compound  space group  case  method  remark  γ_surf [J/m^2]
half-Heusler ZrNiGe (110)  F-43m  4.1 Å thick  MACE-MPA-0 (machine-learned potential)  -  1.81
YZnSbO (100)  P4/nmm  8.1 Å thick  BEEF-vdW  doubtful: it includes the strain energy of another functional's geometry  0.73
NbVC  Pnma  (010) surface, 8.9 Å film  SevenNet-l3i5 (machine-learned potential)  -  3.05
TaNbCo  Fmmm  (110) surface, 4.3 Å film  MACE-MPA-0 (machine-learned potential)  -  2.44
SrLaCuTe3 (010)  P21/m  4.4 Å thick  PET-OMat-S (machine-learned potential)  -  0.35
Co4PtNi8 (001)  C2/m  10.2 Å thick  HSE  doubtful: it includes the strain energy of another functional's geometry  1.82
MoVC2  P-3m1  (10-10) surface, 7.4 Å film  r²SCAN+D3(BJ)-ATM  -  2.42
YNiAl3 (010)  Pnma  4.0 Å thick  r²SCAN  -  1.58
Pb4SnSe2Te3 (010)  C2/m  8.9 Å thick  HSE  doubtful: it includes the strain energy of another functional's geometry  0.20
Sc6In2N (111)  Fm-3m  15.4 Å thick  r²SCAN+SOC  doubtful: it includes the strain energy of another functional's geometry  1.28
L12 Ni3Ge (311)  Pm-3m  5.3 Å thick  PET-OMat-S (machine-learned potential)  -  1.98
Y3RhPd2In2Sn  Amm2  (010) surface, 13.2 Å film  r²SCAN  -  1.41
Pt2Ag3 (10-11)  R-3m  7.2 Å thick  HSE12s  doubtful: it includes the strain energy of another functional's geometry  1.31
BaAg5Ga2  Immm  (010) surface, 3.8 Å film  GGA-PBEsol  -  0.90
HfZrAsP (11-20)  P-3m1  5.5 Å thick  MACE-MPA-0 (machine-learned potential)  -  1.56
PtCu2 (11-20)  P-3m1  6.7 Å thick  MEAM (force field)  -  1.74
NbAu4  I4/mmm  (101) surface, 8.6 Å film  HSEsol  doubtful: it includes the strain energy of another functional's geometry  1.67
SrAg2Al2 (110)  P4/nmm  4.4 Å thick  GGA-PBEsol  -  0.96
Hf2CuIn (100)  I4/mmm  4.4 Å thick  r²SCAN  -  1.66
W5Mo (100)  C2/m  18.9 Å thick  EAM (force field)  -  3.08
Au3In2Sb (010)  Cmcm  11.1 Å thick  r²SCAN  -  0.67
rock salt neptunium antimonide (001)  -  18.4 Å thick  SevenNet-0 (machine-learned potential)  -  0.60
potassium chromite (11-20)  P63/mmc  4.6 Å thick  r²SCAN  not the ground state  1.35
YPd2Ge2 (100)  I4/mmm  4.2 Å thick  r²SCAN+SOC  -  1.30
V5Pd7 (110)  C2/m  10.3 Å thick  optB88-vdW  doubtful: it includes the strain energy of another functional's geometry  2.29
AuAg2S2 (101)  I4/mmm  3.6 Å thick  HSE  doubtful: it includes the strain energy of another functional's geometry  0.36
YCo2Ge2 (100)  P4/nmm  8.0 Å thick  HSE  doubtful: it includes the strain energy of another functional's geometry  1.66
Mg2YAu (100)  Cmcm  10.9 Å thick  GGA-PBEsol  -  1.13
LiNbIrAl (110)  F-43m  8.6 Å thick  vdW-DF3-opt2  doubtful: it includes the strain energy of another functional's geometry  2.36
K2Ag2GeSe4 (010)  Fddd  6.8 Å thick  GGA-PBEsol  -  0.24
NbCoGe (110)  F-43m  10.0 Å thick  GGA-PBEsol  -  2.73
YPo (10-10)  Fm-3m  7.6 Å thick  r²SCAN+D3(BJ)-ATM+SOC  doubtful: it includes the strain energy of another functional's geometry  0.72